First-principles data

Q: What does r2SCAN give for V2Pd5Pt4 (P2/m)?
A: The (ρλ)_max (worst transport axis) is 23.6 ×10⁻¹⁶ Ω m².